First-principles data

Crystal; Symmetry; System; Theory; Remark; Lowest ω_opt(Γ) (< 0 if imaginary) [cm-1]
BaSbAsO6; P-31m; -; MACE-MPA-0 (machine-learned potential); -; 56.98
C18H10Cl2N2O4; P21/c; at 6 GPa; r2SCAN+D3(BJ); -; 57.79
Hg2MgSeTe2; P3m1; -; PET-OMat-S (machine-learned potential); -; 19.95
CaIn2O4; Fd-3m; -; BEEF-vdW; -; 90.26
TaTiCo2; P2_1/m; -; MACE-MPA-0 (machine-learned potential); -; 84.42
Pt2Cu3Al2; R3m; -; EAM (force field); doubtful: it relaxed to a cell whose proportions differ from the given one's by over 8%; 35.37
MgNbOsAl; F-43m; -; LDA; -; 174.5
Sr2Au2Bi; P4/mbm; -; MACE-MPA-0 (machine-learned potential); -; 29.53
Bi2Ge2S7; C2/m; -; MACE-MPA-0 (machine-learned potential); -; -147.8
cinnabar-type HgSe; P3221; -; r2SCAN+D3(BJ); -; 29.23
MoPt7; I4/mmm; -; EAM (force field); -; 69.30
Fe4MnPd2Ni; P4/mmm; -; MACE-MPA-0 (machine-learned potential); -; 104.8